DFT results

Hf₃Al₃C in Fd3̄m, V(Al)⁰, μ_Al at the Al-rich limit by r²SCAN -> formation energy E_f 1.7 eV
CaY₂HfSe₆ in C2/m by G0W0 with spin-orbit coupling -> theoretical band-gap energy 2.7 eV
InAs₂O₆ in P6₃ by HSE -> mean atomic volume 15 Å³ per atom
CdSnTe2 in R3m by HSE06+D3 -> theoretical min. direct gap 1.40 eV, theoretical band gap including spin-orbit coupling 0.97 eV, density 6.11 g/cc, ΔE vs. competing phases 92 meV/atom